DFT results

Formula; Case; Functional; Remark; Core-level Ga 2p binding-energy shift (relative to its element's mean in the defect-free film) [eV]
amorphous InGaZnO4; "Ga atom (neighbours O at 1.85, 1.85 and 1.86 Å; H at 1.61 Å; nearest metal Zn at 2.81 Å; 1.61 Å from the defect) at an O vacancy holding one H (charge +1; as H on metal; the missing O was bonded to 2 Ga and 2 Zn; nearest metals Zn at 1.7 Å, Ga at 1.7 Å, Ga at 2.3 Å, Zn at 2.6 Å and Zn at 3.6 Å)"; r2SCAN ΔSCF; "not checked against measurements; a learned potential made the glass; without the cell's charged background, about 0.2 eV higher per unit of positive charge"; 0.07